Computed values

| crystal | system | functional | remark | impurity segregation energy at the most favourable site with respect to a substitutional lattice site in bulk RuAl (negative = exothermic) [eV] |
|---|---|---|---|---|
| Si substituting for Al at the Σ7 (321)[-111] symmetric tilt grain boundary in CsCl-type RuAl | one solute atom per 1.00 nm² | PBEsol | not checked against measurements | -0.23 |